Relaxed structures from a DFT study of these cases:
- As on Ga's site with added H near the interface of Al2O3 on As-terminated In0.5Ga0.5As(001)
- As on Ga's site near the interface of Al2O3 on As-terminated In0.5Ga0.5As(001)

They can include metastable forms and reference structures, such as a clean host or a free molecule. Learned potentials proposed many of the starting structures, and made any amorphous part.

A periodic cell (Al58As57Ga23H5In24O81, net moment 1 μB), relaxed in r2SCAN:
248
Lattice="11.849 0 0 0 11.7451 0 -0.5169 -0.4714 31.2563" pbc="T T T"
As 0.951 0.745 0.227
As 7.959 2.079 0.232
As 4.158 4.709 0.19
As 8.143 7.748 0.254
As 10.684 4.857 0.397
H 5.266 5.736 0.365
As 0.706 6.526 0.482
As 3.501 9.37 0.635
As 9.631 9.711 0.62
In 5.828 8.731 1.545
In -0.011 2.775 1.555
Ga 2.682 11.486 1.6
Ga 8.554 0.017 1.726
In 5.755 2.957 1.678
Ga 2.66 5.73 1.88
Ga 9.041 5.956 1.858
In 11.725 8.633 1.87
As 4.146 1.321 3.004
As 10.119 1.396 3.088
As 7.427 4.431 3.105
As 4.227 7.192 3.161
As 7.296 10.185 3.191
As 1.468 4.135 3.275
As 1.43 10.147 3.297
As 10.18 7.305 3.505
In 5.707 -0.063 4.621
Ga 8.737 2.842 4.558
Ga 2.85 8.638 4.645
Ga 2.897 2.752 4.659
In 5.763 5.737 4.686
In 11.625 11.643 4.656
In -0.067 5.668 4.752
Ga 8.696 8.774 4.755
As 1.46 1.334 6.095
As 7.375 1.375 6.064
As 10.099 4.238 6.118
As 7.344 7.244 6.15
As 4.179 10.14 6.091
As 4.219 4.223 6.163
As 1.5 7.206 6.164
As 10.082 10.2 6.195
Ga 2.803 11.585 7.526
Ga 8.719 -0.067 7.598
In -0.12 2.807 7.6
In 5.827 2.788 7.635
Ga 2.841 5.72 7.596
Ga 8.771 5.767 7.551
In 5.766 8.717 7.625
In 11.706 8.679 7.615
As 4.202 1.237 9.002
As 7.457 4.299 9.03
As 1.44 10.206 9.044
As 10.115 1.352 9.066
As 1.467 4.289 9.083
As 4.175 7.206 9.06
As 10.099 7.207 9.086
As 7.377 10.193 9.074
Ga 2.84 2.707 10.412
Ga 8.803 2.847 10.532
In 5.846 5.765 10.457
Ga 2.826 8.738 10.459
Ga 8.73 8.72 10.546
In -0.148 -0.095 10.57
In 5.813 -0.11 10.595
In -0.149 5.744 10.584
As 4.491 3.949 11.723
As 1.349 7.424 11.931
As 1.43 1.439 12.007
As 7.44 1.404 12.017
As 7.333 7.237 12.008
As 4.203 10.105 11.982
As 10.087 10.198 12.032
As 10.146 4.235 12.087
H 3.502 4.829 12.602
Ga 2.801 -0.13 13.315
Ga 8.677 5.718 13.414
Ga 8.782 -0.029 13.479
In 11.62 8.72 13.538
In 5.871 2.762 13.599
In 5.716 8.628 13.567
In -0.094 2.844 13.694
As 2.304 5.899 13.694
As 4.123 1.256 14.835
As 1.406 10.299 14.832
As 9.984 7.132 14.893
As 7.4 10.249 14.868
As 3.902 7.181 15.007
As 10.126 1.356 15.149
As 7.304 4.436 15.067
As 1.354 4.146 15.487
Ga 8.742 8.754 16.31
In 5.642 -0.216 16.364
Ga 2.78 8.947 16.361
Ga 8.685 2.935 16.478
In -0.131 -0.226 16.649
Ga 2.743 2.353 16.579
In 5.432 5.665 16.592
In 11.462 5.771 16.587
As 6.518 7.947 17.497
As 0.698 7.992 17.542
H 8.441 0.318 17.725
As 7.326 1.347 17.768
As 4.556 3.432 17.829
As 2.116 0.39 17.897
As 10.572 9.467 17.933
As 4.643 9.639 17.901
As 9.917 4.499 18.295
H 1.031 7.758 19.003
Al 2.979 3.962 19.458
O 9.593 -0.237 19.753
O 1.378 4.675 19.752
O 6.841 5.899 19.829
Al -0.193 3.751 19.867
Al 6.888 7.845 19.901
O -0.009 1.962 19.964
Al 8.591 5.704 19.992
Al 1.563 1.052 20.132
Al 7.464 1.741 20.198
O 6.926 9.618 20.169
O 4.512 0.383 20.317
O 8.741 7.482 20.409
Al 10.395 1.051 20.511
O 9.128 2.333 20.535
Al 8.317 10.667 20.517
O 3.793 5.181 20.561
Al 5.604 10.832 20.603
Al 4.499 2.006 20.728
O 2.716 2.51 20.672
O 6.114 2.81 20.71
Al 5.447 5.76 20.891
O 7.113 0.165 20.951
Al 2.103 5.856 21.044
O 5.428 7.528 21.087
O 1.122 -0.093 21.35
O 2.609 7.533 21.408
O 11.13 3.868 21.596
O 8.718 4.958 21.618
O 0.363 6.397 21.606
Al 9.827 8.245 21.66
O -0.323 8.9 21.855
O 9.11 9.87 21.884
Al 9.324 3.326 22.027
Al 4.119 8.333 22.009
O 4.716 10.049 22.004
O 10.485 0.739 22.291
O 6.221 5.141 22.415
Al 1.061 7.856 22.401
Al 0.635 10.402 22.4
O 4.41 2.677 22.482
Al 6.174 3.337 22.463
O 1.973 4.772 22.499
Al 0.172 4.991 22.634
O 7.789 2.555 22.657
Al 2.702 3.201 22.725
Al 7.911 5.908 22.928
O 9.282 7.163 22.992
O 1.921 9.396 23.046
Al 9.723 10.851 23.223
Al 11.404 1.844 23.343
O 1.228 2.434 23.306
Al 4.784 10.985 23.57
O 5.881 0.75 23.747
O 10.093 3.001 23.684
O 4.092 7.721 23.713
O 11.392 10.724 23.838
O 8.459 0.021 24.014
Al 7.464 1.48 24.019
O 3.523 0.521 24.109
O 1.224 7.293 24.097
O 7.085 7.07 24.226
O 6.104 3.155 24.314
O 11.433 5.172 24.32
Al 4.627 1.946 24.428
O 8.303 4.86 24.389
O 6.123 10.008 24.361
O 9.048 9.437 24.533
O 3.218 3.3 24.606
Al 8.807 7.716 24.627
Al 2.575 8.564 24.567
Al 5.387 7.187 24.776
O 3.758 9.972 24.844
Al 9.947 4.298 24.905
O -0.034 1.399 25.019
Al 7.703 10.444 24.957
Al 6.671 4.626 25.108
Al 1.522 2.395 25.202
O 5.112 5.483 25.264
Al 0.817 6.066 25.327
Al -0.137 -0.287 25.41
Al 3.014 -0.294 25.665
O 7.893 1.664 25.809
Al 3.6 4.613 25.799
O 2.481 5.902 25.937
O 1.353 10.739 25.939
O 9.571 6.959 25.959
Al 5.309 9.849 25.983
O 0.98 3.698 26.228
O 2.452 1.306 26.277
O 4.935 1.969 26.257
O 5.323 8.09 26.308
O 2.237 8.436 26.326
O 10.31 0.034 26.487
O 9.856 3.454 26.451
Al 9.523 1.664 26.601
O 7.098 10.253 26.593
Al 6.55 2.326 26.763
O 6.818 4.089 26.753
O 0.3 6.698 26.91
O 4.41 11.115 26.872
Al 10.591 7.542 27.24
O 11.148 9.241 27.263
Al 1.141 9.551 27.346
O 3.511 3.852 27.442
Al 3.499 2.032 27.531
Al 2.15 6.976 27.476
Al 1.107 3.657 27.969
Al 5.212 7.615 28.041
Al 10.621 10.812 27.992
O 3.841 6.523 28.245
Al 9.695 3.703 28.303
Al 6.762 4.844 28.345
Al 7.685 10.013 28.256
O 9.379 1.928 28.373
O 6.896 2.013 28.426
O 6.596 6.58 28.421
O 8.407 8.462 28.362
O 0.46 11.123 28.377
O 1.85 2.129 28.609
Al 4.749 11.216 28.638
O 11.357 4.102 28.675
O 1.69 5.288 28.694
O 1.774 8.437 28.666
O 9.044 11.108 28.72
O 8.468 4.908 28.762
O 10.344 6.755 28.834
O 4.706 9.155 28.772
O 4.451 1.335 28.898
Al 3.623 4.886 28.966
O 6.543 11.168 29.012
Al 8.446 6.858 29.092
Al 8 0.801 29.204
O 5.428 4.092 29.205
O 2.972 11.031 29.171
Al 1.553 0.456 29.342
Al -0.08 5.731 29.34
Al 3.064 9.271 29.58
Al 5.668 2.352 29.698
H 9.545 9.424 30.446

A periodic cell (Al58As57Ga23H5In24O81, charge -1), relaxed in r2SCAN:
248
Lattice="11.849 0 0 0 11.7451 0 -0.5169 -0.4714 31.2563" pbc="T T T"
As 0.961 0.765 0.226
As 7.957 2.092 0.22
As 4.163 4.723 0.188
As 8.148 7.762 0.25
As 10.698 4.876 0.394
H 5.273 5.749 0.355
As 0.718 6.549 0.48
As 3.508 9.389 0.633
As 9.637 9.724 0.618
In -0.001 2.794 1.562
In 5.831 8.746 1.555
Ga 2.69 11.505 1.604
Ga 8.562 0.034 1.73
In 5.763 2.973 1.685
Ga 2.669 5.751 1.885
Ga 9.049 5.971 1.856
In 11.731 8.652 1.879
As 4.154 1.337 3.009
As 10.127 1.415 3.092
As 7.436 4.448 3.107
As 4.234 7.21 3.171
As 7.304 10.203 3.194
As 1.474 4.158 3.281
As 1.438 10.167 3.302
As 10.187 7.317 3.506
In 5.716 -0.047 4.636
Ga 8.746 2.86 4.574
Ga 2.909 2.777 4.668
In 5.77 5.751 4.7
Ga 2.857 8.663 4.662
In 11.635 11.663 4.67
In -0.067 5.681 4.774
Ga 8.707 8.788 4.763
As 1.468 1.366 6.097
As 7.383 1.393 6.074
As 10.096 4.254 6.143
As 4.185 10.167 6.109
As 4.23 4.238 6.176
As 1.507 7.223 6.172
As 7.354 7.26 6.154
As 10.09 10.216 6.202
Ga 2.818 -0.107 7.545
Ga 8.728 -0.051 7.614
In -0.106 2.83 7.628
Ga 2.845 5.74 7.619
Ga 8.758 5.782 7.589
In 5.775 8.727 7.636
In 11.715 8.694 7.632
In 5.841 2.805 7.663
As 4.21 1.285 9.042
As 1.454 10.241 9.031
As 10.127 1.365 9.081
As 1.49 4.295 9.104
As 7.446 4.315 9.079
As 4.213 7.2 9.066
As 10.11 7.216 9.1
As 7.382 10.208 9.081
Ga 2.858 8.764 10.414
Ga 2.921 2.793 10.512
In -0.132 -0.084 10.589
In 5.825 -0.086 10.609
Ga 8.819 2.859 10.562
In 5.758 5.669 10.561
In -0.123 5.756 10.604
Ga 8.725 8.722 10.556
As 1.349 7.518 11.86
As 1.449 1.443 12.013
As 7.417 1.448 12.042
As 4.184 4.223 11.999
As 7.329 7.213 11.987
As 4.21 10.116 11.976
As 10.055 10.238 12.03
As 10.18 4.238 12.121
H 2.808 5.237 13.101
Ga 2.801 -0.132 13.334
Ga 8.675 5.721 13.426
Ga 8.76 0.003 13.497
In 5.754 2.84 13.517
In 5.731 8.622 13.539
In 11.596 8.747 13.51
In -0.032 2.844 13.74
As 1.949 6.237 13.951
As 1.413 10.277 14.842
As 4.142 1.232 14.853
As 10.007 7.114 14.895
As 7.419 10.22 14.867
As 3.937 7.194 15.018
As 7.288 4.402 15.05
As 10.143 1.352 15.156
As 1.459 4.049 15.559
Ga 8.752 8.715 16.314
Ga 2.802 8.928 16.378
In 5.666 11.497 16.35
Ga 8.686 2.926 16.461
In 11.52 5.701 16.548
Ga 2.717 2.218 16.631
In 5.434 5.617 16.59
In -0.129 11.487 16.659
As 6.509 7.927 17.496
As 0.709 7.95 17.533
H 8.464 0.308 17.719
As 7.342 1.328 17.753
As 4.542 3.352 17.875
As 10.581 9.424 17.937
As 4.649 9.645 17.928
As 2.118 0.269 17.964
As 9.914 4.503 18.283
H 1.039 7.714 18.996
Al 2.958 3.964 19.452
O 1.363 4.679 19.75
O 9.599 -0.254 19.756
O 6.841 5.891 19.832
Al -0.206 3.744 19.853
Al 6.888 7.837 19.893
O -0.009 1.954 19.96
Al 8.594 5.695 19.982
Al 1.564 1.042 20.152
Al 7.473 1.73 20.173
O 6.927 9.607 20.172
O 4.513 0.407 20.327
O 8.738 7.473 20.413
Al 10.398 1.04 20.505
O 9.133 2.319 20.534
O 3.784 5.188 20.548
Al 8.313 10.659 20.514
Al 4.516 2.052 20.647
Al 5.589 10.829 20.564
O 2.694 2.519 20.695
O 6.153 2.821 20.698
O 7.11 0.16 20.932
Al 5.444 5.754 20.886
Al 2.096 5.862 21.035
O 5.426 7.52 21.086
O 1.114 -0.076 21.395
O 2.603 7.537 21.409
O 11.131 3.858 21.59
O 8.723 4.952 21.613
O 0.357 6.396 21.608
Al 9.824 8.242 21.656
O -0.327 8.898 21.861
O 9.106 9.866 21.886
Al 9.326 3.318 22.019
Al 4.12 8.333 21.998
O 4.707 10.05 21.986
O 10.479 0.729 22.29
Al 6.182 3.331 22.449
O 6.224 5.14 22.413
Al 1.056 7.852 22.404
Al 0.626 10.398 22.413
O 4.425 2.691 22.45
O 1.976 4.771 22.487
Al 0.176 4.98 22.625
O 7.796 2.555 22.664
Al 2.703 3.187 22.663
Al 7.914 5.904 22.916
O 9.281 7.161 22.991
O 1.912 9.393 23.053
Al 9.72 10.855 23.217
Al 11.412 1.84 23.326
O 1.229 2.445 23.289
Al 4.781 10.99 23.548
O 5.88 0.751 23.746
O 10.099 2.993 23.677
O 4.092 7.725 23.707
O 11.382 10.718 23.848
O 8.455 0.018 24.015
Al 7.462 1.478 24.016
O 3.52 0.527 24.093
O 1.228 7.283 24.098
O 7.084 7.063 24.226
O 6.105 3.156 24.307
O 11.432 5.168 24.31
O 6.116 10.005 24.347
Al 4.624 1.955 24.408
O 8.308 4.86 24.381
O 9.041 9.432 24.535
O 3.221 3.3 24.588
Al 8.805 7.711 24.625
Al 2.576 8.561 24.563
Al 5.386 7.189 24.768
O 3.754 9.978 24.834
Al 9.95 4.292 24.891
Al 7.695 10.437 24.947
O -0.02 1.402 25.004
Al 6.672 4.632 25.091
Al 1.534 2.408 25.177
O 5.111 5.485 25.256
Al 0.824 6.046 25.322
Al -0.134 -0.278 25.407
Al 3.012 -0.284 25.651
O 7.892 1.668 25.806
Al 3.602 4.612 25.783
O 2.492 5.908 25.934
O 1.354 10.748 25.941
O 9.569 6.96 25.96
Al 5.3 9.854 25.969
O 4.932 1.977 26.246
O 0.987 3.716 26.206
O 2.451 1.316 26.263
O 5.317 8.094 26.3
O 2.239 8.443 26.323
O 9.859 3.456 26.442
O 10.316 0.046 26.485
Al 9.519 1.668 26.598
O 7.089 10.257 26.583
Al 6.546 2.336 26.75
O 6.82 4.098 26.74
O 0.306 6.697 26.899
O 4.407 11.122 26.861
Al 10.6 7.541 27.231
O 11.149 9.244 27.258
Al 1.143 9.559 27.343
O 3.507 3.857 27.433
Al 3.499 2.038 27.517
Al 2.152 6.982 27.468
Al 1.11 3.667 27.951
Al 5.211 7.622 28.034
Al 10.618 10.816 27.986
O 3.841 6.531 28.243
Al 7.678 10.022 28.246
Al 9.695 3.711 28.293
Al 6.762 4.852 28.333
O 9.376 1.937 28.369
O 6.892 2.021 28.413
O 6.595 6.587 28.413
O 8.4 8.472 28.362
O 0.456 11.127 28.378
O 1.845 2.135 28.593
Al 4.746 11.224 28.626
O 11.359 4.108 28.66
O 1.691 5.292 28.688
O 1.775 8.443 28.662
O 9.039 11.117 28.706
O 8.468 4.915 28.753
O 10.346 6.761 28.827
O 4.705 9.163 28.763
O 4.447 1.343 28.888
Al 3.623 4.892 28.959
O 6.538 11.177 29.002
Al 8.447 6.867 29.087
Al 7.995 0.811 29.196
O 5.427 4.1 29.192
O 2.969 11.038 29.159
Al 1.551 0.465 29.336
Al -0.083 5.731 29.344
Al 3.065 9.278 29.576
Al 5.666 2.359 29.69
H 9.556 9.437 30.446

A periodic cell (Al58As57Ga23H5In24O81, charge -1), relaxed in r2SCAN:
248
Lattice="11.849 0 0 0 11.7451 0 -0.5169 -0.4714 31.2563" pbc="T T T"
As 0.948 0.779 0.228
As 7.95 2.101 0.223
As 4.157 4.744 0.199
As 8.138 7.776 0.254
As 10.699 4.9 0.397
H 5.266 5.774 0.357
As 0.719 6.571 0.487
As 3.5 9.405 0.638
As 9.629 9.738 0.628
In -0.007 2.812 1.565
In 5.824 8.769 1.562
Ga 2.682 11.523 1.604
Ga 8.553 0.05 1.743
In 5.757 2.997 1.691
Ga 2.662 5.773 1.902
Ga 9.039 5.987 1.856
In 11.727 8.67 1.888
As 4.143 1.36 3.006
As 10.117 1.439 3.1
As 7.432 4.466 3.115
As 4.232 7.239 3.181
As 7.289 10.227 3.209
As 1.455 4.18 3.294
As 1.432 10.192 3.307
As 10.174 7.335 3.505
In 5.703 -0.007 4.645
Ga 8.733 2.876 4.593
In 11.626 -0.06 4.675
Ga 2.896 2.793 4.669
In 5.768 5.779 4.705
Ga 2.858 8.698 4.673
In 11.747 5.695 4.787
Ga 8.696 8.801 4.769
As 1.457 1.387 6.108
As 7.362 1.425 6.101
As 1.499 7.238 6.147
As 4.174 10.223 6.131
As 4.234 4.246 6.165
As 10.057 4.278 6.174
As 7.354 7.272 6.169
As 10.075 10.238 6.199
Ga 2.806 -0.057 7.589
Ga 8.709 -0.039 7.622
In 11.713 2.838 7.626
Ga 2.842 5.748 7.577
In -0.125 8.719 7.601
In 5.787 8.773 7.62
In 5.858 2.878 7.704
Ga 8.695 5.769 7.657
As 4.161 7.267 8.985
As 1.423 10.269 9.037
As 4.207 1.365 9.086
As 10.085 1.394 9.087
As 1.47 4.323 9.077
As 10.131 7.238 9.062
As 7.39 10.219 9.109
As 7.316 4.423 9.223
Ga 2.847 8.801 10.418
Ga 2.815 2.823 10.535
Ga 8.816 8.743 10.548
In 5.823 -0.053 10.617
In -0.157 -0.049 10.574
Ga 8.761 2.9 10.55
In -0.139 5.778 10.579
In 5.608 6.013 10.76
As 1.49 7.364 11.878
As 1.413 1.448 12.034
H 4.59 7.245 12.006
As 7.558 7.222 12.011
As 4.19 10.18 11.963
As 10.137 10.212 12.046
As 7.423 1.449 12.065
As 4.187 4.22 12.073
As 10.226 4.189 12.09
Ga 2.799 -0.111 13.32
In 5.523 8.339 13.315
As 2.478 5.55 13.428
Ga 8.798 5.67 13.412
Ga 8.737 -0.08 13.521
In -0.158 8.642 13.47
In 5.792 2.796 13.638
In -0.081 2.79 13.763
As 7.344 10.063 14.728
As 1.427 10.237 14.801
As 4.128 1.203 14.889
As 10.093 7.061 14.897
As 3.893 6.92 14.962
As 7.361 4.387 15.068
As 10.127 1.274 15.17
As 1.452 3.999 15.546
Ga 8.76 8.698 16.225
Ga 2.767 8.777 16.249
In 5.684 11.368 16.273
Ga 8.684 2.846 16.48
In 5.49 5.549 16.62
In 11.546 5.66 16.594
In -0.115 11.421 16.648
Ga 2.716 2.189 16.675
As 0.699 7.921 17.538
As 6.532 7.866 17.461
H 8.455 0.236 17.72
As 7.319 1.239 17.752
As 4.602 9.503 17.801
As 4.554 3.3 17.909
As 10.554 9.379 17.905
As 2.121 0.214 17.964
As 9.908 4.462 18.288
H 1.085 7.751 18.996
Al 2.958 3.95 19.456
O 9.617 -0.272 19.749
O 1.363 4.666 19.749
O 6.837 5.884 19.831
Al -0.204 3.727 19.856
Al 6.877 7.834 19.87
O -0.005 1.937 19.957
Al 8.589 5.688 19.978
Al 1.559 1.016 20.144
O 6.911 9.617 20.141
Al 7.485 1.703 20.17
O 4.562 0.387 20.298
O 8.731 7.469 20.406
Al 10.404 1.024 20.507
O 9.138 2.302 20.534
O 3.784 5.182 20.544
Al 8.331 10.637 20.499
Al 4.527 2.042 20.604
Al 5.64 10.85 20.646
O 2.694 2.49 20.682
O 6.172 2.799 20.693
Al 5.441 5.752 20.887
O 7.154 0.145 20.983
Al 2.097 5.851 21.035
O 5.425 7.522 21.081
O 1.113 -0.092 21.396
O 2.604 7.526 21.413
O 11.133 3.843 21.59
O 8.723 4.941 21.608
O 0.36 6.383 21.61
Al 9.823 8.225 21.655
O -0.329 8.883 21.865
O 9.103 9.847 21.882
Al 9.325 3.306 22.018
Al 4.119 8.327 22.003
O 4.718 10.047 22.008
O 10.479 0.713 22.291
O 4.427 2.675 22.43
Al 6.181 3.316 22.441
O 6.222 5.128 22.408
Al 1.057 7.839 22.408
Al 0.623 10.384 22.418
O 1.978 4.752 22.48
Al 0.179 4.964 22.624
O 7.798 2.549 22.671
Al 2.707 3.165 22.653
Al 7.912 5.89 22.913
O 9.278 7.147 22.989
O 1.911 9.382 23.057
Al 9.713 10.838 23.217
Al 11.412 1.826 23.326
O 1.23 2.429 23.287
Al 4.777 10.981 23.574
O 10.101 2.981 23.676
O 4.093 7.72 23.711
O 5.878 0.74 23.75
O 11.377 10.704 23.852
O 8.454 0.006 24.021
Al 7.462 1.466 24.016
O 3.518 0.518 24.103
O 1.23 7.269 24.1
O 7.081 7.05 24.226
O 6.098 3.148 24.303
O 11.431 5.157 24.308
Al 4.623 1.948 24.411
O 8.306 4.848 24.379
O 6.115 9.996 24.362
O 9.034 9.419 24.532
O 3.222 3.29 24.583
Al 8.801 7.698 24.623
Al 2.573 8.55 24.569
Al 5.385 7.18 24.774
O 3.75 9.969 24.846
Al 9.949 4.28 24.888
O -0.02 1.392 25.005
Al 7.695 10.428 24.958
Al 6.669 4.622 25.089
Al 1.533 2.399 25.175
O 5.109 5.476 25.256
Al 0.824 6.03 25.324
Al -0.14 -0.288 25.409
Al 3.007 -0.291 25.662
O 7.888 1.66 25.806
Al 3.6 4.602 25.783
O 2.493 5.901 25.937
O 1.349 10.742 25.946
O 9.563 6.952 25.962
Al 5.299 9.844 25.985
O 4.928 1.972 26.248
O 0.987 3.713 26.201
O 2.448 1.311 26.267
O 5.316 8.084 26.307
O 2.233 8.435 26.327
O 9.856 3.447 26.441
O 10.311 0.037 26.487
Al 9.513 1.66 26.6
O 7.088 10.25 26.595
O 6.817 4.091 26.74
Al 6.542 2.329 26.752
O 0.302 6.688 26.895
O 4.406 11.118 26.868
Al 10.598 7.53 27.231
O 11.143 9.236 27.261
Al 1.137 9.551 27.347
O 3.501 3.852 27.436
Al 3.494 2.034 27.521
Al 2.145 6.973 27.473
Al 1.106 3.664 27.949
Al 5.205 7.615 28.042
Al 10.612 10.807 27.989
O 3.835 6.525 28.248
Al 9.69 3.706 28.291
Al 6.757 4.845 28.335
Al 7.673 10.018 28.259
O 9.371 1.932 28.37
O 6.887 2.014 28.415
O 6.59 6.58 28.419
O 8.394 8.468 28.371
O 0.448 11.12 28.382
O 1.839 2.132 28.593
Al 4.74 11.221 28.634
O 11.354 4.101 28.66
O 1.683 5.287 28.691
O 1.769 8.437 28.666
O 9.034 11.114 28.712
O 8.463 4.907 28.756
O 10.341 6.753 28.827
O 4.698 9.158 28.766
O 4.442 1.339 28.894
Al 3.616 4.887 28.964
O 6.532 11.173 29.012
Al 8.442 6.863 29.093
Al 7.992 0.809 29.203
O 5.42 4.094 29.195
O 2.961 11.036 29.158
Al 1.542 0.463 29.337
Al -0.094 5.721 29.358
Al 3.057 9.276 29.579
Al 5.664 2.354 29.693
H 9.548 9.455 30.456

A periodic cell (Al58As57Ga23H5In24O81, charge -1), relaxed in r2SCAN:
248
Lattice="11.849 0 0 0 11.7451 0 -0.5169 -0.4714 31.2563" pbc="T T T"
As 0.962 0.761 0.216
As 7.966 2.093 0.22
As 4.162 4.723 0.182
As 8.143 7.752 0.242
As 10.677 4.847 0.383
H 5.272 5.746 0.37
As 0.695 6.523 0.469
As 3.498 9.374 0.625
As 9.629 9.714 0.62
In -0.015 2.776 1.562
In 5.817 8.731 1.554
Ga 2.68 11.489 1.6
Ga 8.552 0.022 1.727
In 5.753 2.959 1.676
Ga 9.035 5.952 1.847
Ga 2.652 5.74 1.875
In 11.72 8.627 1.873
As 4.144 1.322 3.003
As 10.113 1.397 3.096
As 7.42 4.43 3.107
As 4.212 7.198 3.174
As 7.288 10.19 3.19
As 1.458 4.148 3.276
As 1.423 10.148 3.296
As 10.169 7.296 3.5
In 5.697 -0.067 4.634
Ga 8.726 2.839 4.577
Ga 2.895 2.766 4.655
In 5.741 5.724 4.694
Ga 2.837 8.652 4.672
In 11.616 11.634 4.668
In 11.754 5.658 4.774
Ga 8.684 8.765 4.754
As 1.453 1.352 6.076
As 7.362 1.369 6.079
As 7.324 7.237 6.142
As 4.169 10.159 6.123
As 4.213 4.208 6.181
As 10.067 4.233 6.152
As 1.48 7.2 6.169
As 10.061 10.191 6.198
Ga 2.807 -0.087 7.543
Ga 8.703 -0.08 7.622
In -0.125 2.793 7.616
Ga 2.822 5.719 7.611
Ga 8.705 5.754 7.588
In 5.759 8.7 7.639
In 11.675 8.661 7.626
In 5.819 2.768 7.677
As 1.41 10.259 8.98
As 4.187 1.276 9.093
As 10.107 1.339 9.082
As 1.482 4.246 9.09
As 7.403 4.29 9.101
As 4.191 7.169 9.059
As 10.052 7.187 9.092
As 7.366 10.173 9.096
Ga 2.825 8.793 10.319
In 11.647 5.656 10.529
In -0.161 -0.111 10.594
In 5.795 -0.146 10.634
Ga 2.933 2.827 10.58
Ga 8.791 2.823 10.563
In 5.679 5.602 10.602
Ga 8.691 8.686 10.592
As 1.249 7.513 11.661
As 1.454 1.393 12.016
As 7.391 1.413 12.036
As 7.265 7.164 12.002
As 4.17 10.024 11.981
As 10.157 4.197 12.14
As 4.02 4.343 12.143
As 10.092 10.153 12.054
H 2.276 6.665 12.369
Ga 2.792 -0.202 13.339
Ga 8.636 5.693 13.429
Ga 8.721 -0.077 13.483
In 5.729 2.881 13.459
In 5.567 8.436 13.605
In -0.192 8.642 13.567
In -0.078 2.718 13.722
As 1.777 5.635 14.445
As 4.235 1.149 14.781
As 7.345 10.126 14.813
As 9.931 7.132 14.884
As 1.435 10.21 14.88
As 7.285 4.365 15.057
As 10.079 1.286 15.16
As 3.739 6.957 15.211
As 1.197 3.686 15.865
Ga 8.711 8.729 16.306
In 5.724 11.464 16.346
In -0.206 5.927 16.443
Ga 8.727 2.951 16.494
Ga 2.798 8.88 16.471
Ga 2.915 2.091 16.585
In 5.5 5.603 16.65
In -0.127 11.486 16.652
As 6.533 7.93 17.519
H 8.497 0.313 17.721
As 0.678 8.07 17.678
As 7.37 1.326 17.754
As 4.581 3.33 17.908
As 10.508 9.488 17.949
As 4.677 9.641 17.94
As 2.13 0.246 17.953
As 9.986 4.603 18.214
H 0.921 7.772 19.143
Al 2.969 3.981 19.44
O 1.387 4.711 19.744
O 9.612 -0.212 19.763
Al -0.189 3.778 19.819
O 6.866 5.905 19.835
O 0.014 1.983 19.936
Al 6.92 7.854 19.908
Al 8.623 5.707 19.964
Al 1.583 1.066 20.132
Al 7.504 1.741 20.173
O 6.951 9.627 20.179
O 4.541 0.425 20.314
O 8.761 7.489 20.415
Al 10.425 1.076 20.501
O 9.158 2.354 20.518
O 3.811 5.203 20.534
Al 8.338 10.679 20.515
Al 4.544 2.077 20.61
Al 5.617 10.852 20.57
O 2.712 2.534 20.682
O 6.186 2.839 20.69
O 7.135 0.178 20.945
Al 5.469 5.769 20.886
Al 2.123 5.879 21.031
O 5.454 7.536 21.093
O 1.126 -0.057 21.37
O 2.631 7.553 21.405
O 11.156 3.88 21.569
O 8.748 4.974 21.605
O 0.384 6.416 21.607
Al 9.85 8.259 21.653
O -0.3 8.917 21.851
O 9.136 9.885 21.883
Al 9.352 3.344 22.009
Al 4.146 8.352 21.996
O 4.729 10.07 21.985
O 10.5 0.761 22.285
O 4.449 2.709 22.433
Al 6.206 3.345 22.438
O 6.247 5.155 22.413
Al 1.082 7.872 22.399
Al 0.651 10.419 22.398
O 2.001 4.785 22.48
Al 2.728 3.198 22.645
Al 0.199 4.994 22.613
O 7.825 2.573 22.658
Al 7.938 5.924 22.908
O 9.31 7.179 22.989
O 1.936 9.415 23.044
Al 9.745 10.882 23.208
Al 11.434 1.866 23.322
O 1.255 2.458 23.282
Al 4.804 11.009 23.544
O 5.902 0.767 23.74
O 10.127 3.024 23.668
O 4.114 7.745 23.705
O 11.408 10.743 23.835
O 8.478 0.037 24.009
Al 7.484 1.497 24.009
O 3.541 0.545 24.088
O 1.253 7.308 24.095
O 7.108 7.088 24.216
O 6.129 3.168 24.299
O -0.39 5.188 24.303
O 6.14 10.024 24.343
Al 4.646 1.973 24.399
O 8.329 4.881 24.377
O 9.067 9.452 24.533
O 3.247 3.316 24.581
Al 8.828 7.731 24.618
Al 2.599 8.582 24.556
Al 5.411 7.207 24.763
O 3.777 9.997 24.829
Al 9.973 4.317 24.886
Al 7.719 10.456 24.941
O -0.001 1.426 25
Al 6.693 4.645 25.083
Al 1.559 2.427 25.168
O 5.136 5.503 25.248
Al 0.848 6.066 25.314
Al -0.111 -0.257 25.397
Al 3.034 -0.267 25.645
O 7.915 1.684 25.801
Al 3.625 4.628 25.775
O 2.516 5.926 25.928
O 1.374 10.765 25.931
O 9.592 6.976 25.953
Al 5.323 9.872 25.964
O 4.954 1.989 26.239
O 1.013 3.732 26.201
O 2.472 1.332 26.258
O 5.34 8.113 26.296
O 2.262 8.461 26.317
O 9.881 3.475 26.436
O 10.34 0.063 26.478
Al 9.543 1.687 26.59
O 7.111 10.277 26.578
Al 6.567 2.348 26.745
O 6.836 4.111 26.733
O 0.329 6.711 26.896
O 4.424 11.135 26.859
Al 10.622 7.558 27.223
O 11.17 9.26 27.253
Al 1.163 9.575 27.334
O 3.531 3.873 27.427
Al 3.522 2.053 27.509
Al 2.178 7 27.46
Al 1.132 3.68 27.946
Al 5.232 7.639 28.029
Al 10.641 10.833 27.978
O 3.862 6.547 28.239
Al 7.699 10.039 28.24
Al 9.716 3.727 28.288
Al 6.78 4.864 28.326
O 6.914 2.04 28.41
O 9.398 1.952 28.362
O 6.614 6.599 28.402
O 8.414 8.487 28.361
O 0.48 11.142 28.369
O 1.866 2.149 28.59
Al 4.766 11.238 28.624
O -0.469 4.126 28.653
O 8.487 4.931 28.742
O 1.714 5.307 28.681
O 1.794 8.459 28.654
O 9.062 11.132 28.701
O 10.364 6.777 28.817
O 4.724 9.177 28.764
O 4.468 1.358 28.882
Al 3.643 4.907 28.953
O 6.559 11.194 28.996
Al 8.462 6.879 29.077
Al 8.017 0.827 29.191
O 5.446 4.117 29.193
O 2.991 11.053 29.165
Al 1.571 0.479 29.332
Al -0.056 5.753 29.321
Al 3.083 9.291 29.573
Al 5.685 2.374 29.685
H 9.545 9.436 30.448
